DFT results

Formula & Case & Theory & Remark & Nuclear quadrupole interaction constant C_Q(¹¹⁵In) [MHz] \\
\hline
amorphous InGaZnO4 (cooled at 3 K/ps) & In atom (bonded to 5 O; 2.67 Å from the defect) at interstitial H (charge -1; as a hydroxyl; nearest metals Ga at 2.3 Å, Ga at 2.5 Å, In at 2.7 Å, In at 2.9 Å and Ga at 2.9 Å) & HSE06 on r²SCAN geometries & such values missed their lab check, which had only other elements; a learned potential made the glass; it may ionize in a larger cell; metals trap two of the electrons, and in HSE06 such forms are almost never as stable as charge +1; includes a lasting rearrangement of the glass & 149 \\